BiScO3 [Pnma]; r2SCANh; net spin moment 0.00 μB per atom